- Ge₃Sn₃C₂ [Cm]: GGA-PBEsol ΔHf 0.6 eV/atom
- Be₂Si₂P₃Sb [C2]: GGA-PBEsol (remark: doubtful) ε∞ (isotropic average) 11.31, orientationally averaged refractive index in the long-wavelength limit 3.363
- InBP₂ [R3m]: r²SCAN ΔHf 0.1 eV/atom
- TaVPt6 [Cmmm], +2.4% biaxial strain in the (001) plane: GGA-PBEsol lowest optical phonon frequency at Γ (imaginary shown as negative) 48.51 cm⁻¹
- SnSiGe₂ [R3m], (0001)-plane biaxial strain: -1.5%: r²SCAN (remark: doubtful: so small a gap may close between the k-points) computed bandgap 0.0 eV
- Sc-Zn-Ag compound Sc₂ZnAg [Fm3̄m]: HSE density of states within about 0.2 eV of the Fermi energy 0.583 states/eV per atom, average electron speed at the Fermi level 6.054 10⁵ m/s
- lanthanum gold zinc silicide (LaAuZn₂Si) [Imm2]: r²SCAN electron-phonon resistivity at 300 K 20 micro-ohm cm
- Ca-Zn-La compound CaZn₂La [Fm3̄m]: LDA (VWN) density of states within about 0.2 eV of the Fermi energy 0.756 states/eV per atom
- zirconium vanadium carbide (ZrV₃C₄) [Pm3̄m]: HSE (remark: without LO-TO splitting) ω_max(Γ) 831 cm⁻¹
- Ba-Pt-In-Sn compound BaPtInSn₂ [Imm2]: optB88-vdW ΔHf -0.6 eV/atom
- NaLi₃B₂F₁₀ [C2/m], (001)-plane biaxial strain: -0.5%: HISS computed bandgap 10.9 eV
- Mn3Pt2 [P4/mmm], -1% uniaxial strain along [100]: PET-OMat-S (machine-learned potential) (remark: not the ground state) energy difference ΔE with respect to the unstrained lattice 0.636 meV/atom, σ (uniaxial, tension positive) -1.349 GPa
- BaMg3Se4 [P63/mmc]: TASK me* 0.82 m0
- Ta-Co-Ru compound Ta₂CoRu₅ [I4/mmm]: GGA-PBEsol (remark: without LO-TO splitting) ω_max(Γ) 256 cm⁻¹
- TiSn [P6/mmm]: HSE computed bandgap 0.0 eV
- In4Al2P3Sb3 [P3m1], +1.6% uniaxial strain along [11-20]: MACE-MPA-0 (machine-learned potential) lowest optical phonon frequency at Γ (imaginary shown as negative) 25.80 cm⁻¹